CoTi4Ge [P4/mcc]; DFT (r2SCAN); mean ε2 over 800–2500 nm (interband only, no Drude term) 40
SnBaTe2 [P21/c]; r²SCAN+rVV10; first-neighbor distance r(Sn–Te) 2.89 Å; first-neighbor distance r(Ba–Te) 3.43 Å